Re$_{Hf}$ in baddeleyite-type hafnium oxide (M$_{tot}$ = 3 μ_B at q = -2, M$_{tot}$ = 2 μ_B at q = -3, metastable state at q = -3) was studied in r²SCAN + one-dimensional multiphonon theory with HSE06 coupling (remark: one charge is never the lowest (negative U); the spin is unsure; one charge would lose its carrier to a band; depends on where the coupling is taken; such values missed their lab check badly, and real capture can be far faster), where its direct non-radiative multiphonon capture cross-section for electrons at room temperature, defect initially in charge state -2 equals 1.2e-23 cm².
Tc on Ga's site in wurtzite GaN (P63mc) (net spin 1 μB at charge +1 and 0 μB at charge 0) was studied in HISS + one-dimensional multiphonon theory with HSE06 coupling (remark: other routes probably dominate; depends on where the coupling is taken; such values missed their lab check badly, and real capture can be far faster), where its direct non-radiative multiphonon capture cross-section for electrons at room temperature, defect initially in charge state +1 equals 1.1e-19 cm².
C on N's site in β-Si3N4 (P63/m) (on the N site with 3 Si neighbours at a mean 1.73 Å, net spin 0 μB at charge +1 and 1 μB at charge 0) was studied in HISS + one-dimensional multiphonon theory with HSE06 coupling (remark: one vibration describes it poorly; other routes probably dominate; depends on where the coupling is taken; such values missed their lab check badly, and real capture can be far faster), where its direct non-radiative multiphonon capture cross-section for electrons at room temperature, defect initially in charge state +1 equals 1.9e-15 cm².